Simulation summary

Task: estimate the r2SCAN meta-GGA result for As4Fe4Zr3 (Pm).
Answer: G 62.5 GPa, Young's modulus 159 GPa, Poisson's ratio (μ) 0.27, ρ 7.11 g/cm^3, hydrostatic bulk modulus 117 GPa and universal anisotropy index A^U 0.50

Task: estimate the HSE06 hybrid DFT result for Zr3Cu4Ge4 (Immm).
Answer: calculated bandgap energy 0.00 eV